Calculated properties

We ran HSE12s on Ag2Cu5 (001) (space group I4/mmm) (11.9 Å thick) (remark: doubtful: it includes the strain energy of another functional's geometry) and found that its surface energy is 0.79 J/m2.

We ran PET-OMat-S (machine-learned potential) on Ni-site Co (CoNi) in ZrNiCuZn (space group F-43m) (1 of 8 replaced) and found that its substitution energy is 0.50 eV.

When Bi substituting for S (site 2 of 3) in La3CuGeS7 (space group P63) (1 in 14) is calculated with PBEsol+U (remark: doubtful), the net spin moment of the cell is 0.500 μB and the largest spin moment on one atom is 0.184 μB.

When Ni3Al2AgCu9 (space group Cm) is calculated with EAM (force field), the shear modulus (Hill average) is 26.95 GPa, the Young's modulus (Hill average) is 74.22 GPa, the highest zone-centre vibration of the computed cell is 326.6 cm⁻¹, the energy of mixing from NiAgCu3 and NiAlCu3 in the R3m structure is 1.439 meV/atom, the Poisson's ratio (Hill average) is 0.377 and the longitudinal speed of sound in a polycrystal is 4.161 km/s.

When HgP2 (space group P63/mmc) is calculated with GGA-PBEsol, the volume is 21.6 Å³/atom.

When ZnO (space group P3m1) is calculated with r²SCAN, the lattice constant a is 3.229 Å and the lattice constant c is 15.69 Å.

We ran GGA-PBEsol on Pt3SSe3Te2 (010) (space group Cm) (5.8 Å thick) and found that its work function is 5.00 eV.

When Ga4P3Sb (space group Cm) is calculated with HSE, the calculated band gap is 1.03 eV.

When the (10-10) surface of Mg3Y3RhPd2 (space group P-62m) (6.3 Å film) is calculated with r²SCAN+D3(BJ)-ATM, the surface energy is 1.35 J/m2.

When a neutral Mg-site vacancy (VMg) in MgSc2Sn2 (space group P4/mbm) (supercell size: 30 atoms, reference: pure elements) is calculated with PET-MAD-S 1.6 (machine-learned potential), the defect formation energy is 1.11 eV.

We ran r²SCAN on MgSc2Pd3 (space group P4/mmm) and found that its volume is 17.2 Å³/atom.

When the (001) surface of SrSeO4 (space group P21/c) (3.5 Å film) is calculated with HSE, the electron affinity is 2.35 eV.

We ran r²SCAN on Ta8Au (110) (space group I4/mmm) (20.4 Å thick) and found that its mean distance to the nearest neighbour is 2.823 Å, its distance between the film's outermost nuclei is 18.12 Å and its shortest distance between two atoms is 2.788 Å.

When S-site Cl (ClS) in HgZn3S4 (space group P-43m) (6.25% Cl doping) is calculated with r²SCAN, the lattice constant a is 5.562 Å, the mean distance from the doped site to its 4 nearest neighbours is 2.651 Å and the change in volume per atom is 2.276 %.

We ran HSE on Hf4MoPd (110) (space group P4/mmm) (9.4 Å thick) (remark: doubtful: it includes the strain energy of another functional's geometry) and found that its surface energy is 1.81 J/m2.

We ran GGA-PBEsol on a neutral B interstitial in TiAg2Cu3Al4 (space group Cm) (30-atom cell) and found that its largest shift of a host atom is 0.475 Å.